First-principles data

We ran LAK with a full core hole on r2SCAN geometries on the O atom (of those within 4 Å) whose 1s level changes most at an O vacancy (charge 0) in amorphous In2O3 (remark: such values missed their lab check; a learned potential made the glass; most sites may ionize in a larger cell; some sites aren't minima in HSE06; some sites include a lasting rearrangement of the glass) and found that its mean O K-edge XAS centroid shift over 21 sites, relative to the same atom in the defect-free structure is -0.04 eV, its O K-edge absorption centroid shift relative to the same atom without the defect, minimum over 21 sites is -0.41 eV, its first-moment (centroid) shift ΔE of the O K-edge absorption versus the same atom in the defect-free host, highest of 21 sites is 0.48 eV, its 1σ scatter of the O K-edge XAS center-of-gravity shift over 21 sites is 0.21 eV, its centroid shift of the O K-edge X-ray absorption, same atom with versus without the defect, mean over 8 sites bonded to 3 In is -0.03 eV and its centroid shift of the O K-edge X-ray absorption, same atom with versus without the defect, mean over 13 sites bonded to 4 In is -0.04 eV.